Calculated properties

Within r2SCAN, a Ga atom (bonded to 4 O; 3.69 Å from the defect) at an O vacancy holding two H (charge 0; as two H on metals; the missing O was bonded to 2 In and 1 Zn; nearest metals In at 2.1 Å, In at 2.5 Å, Zn at 2.5 Å, Zn at 2.6 Å and Zn at 3.7 Å) in underdense amorphous InGaZnO4 of density 4.75 g/cm³ (remark: not checked against measurements; a learned potential made the glass; with the core hole its sign may differ) is found to have a Ga 1s binding energy shift without final-state effects, relative to the Ga average in the defect-free film of 0.16 eV and an initial-state Ga 1s core-level shift (CLS) from the same atom's binding energy in the pristine structure of -0.27 eV.
Within r2SCAN, a Ga atom (bonded to 4 O; 3.55 Å from the defect) at an O vacancy holding one H (charge +1; as H on metal; the missing O was bonded to 2 In and 1 Ga; nearest metals In at 2.1 Å, In at 2.1 Å, Ga at 2.8 Å, Zn at 3.7 Å and Ga at 3.9 Å) in amorphous indium gallium zinc oxide with an atomic ratio of In:Ga:Zn = 2:1:1 (remark: not checked against measurements; a learned potential made the glass; includes a lasting rearrangement of the glass; without the cell's charged background, about 0.2 eV higher per unit of positive charge; with the core hole its sign may differ) is found to have a Ga 1s binding energy shift without final-state effects, relative to the Ga average in the defect-free film of 0.01 eV and an initial-state Ga 1s core-level shift (CLS) from the same atom's binding energy in the pristine structure of 0.12 eV.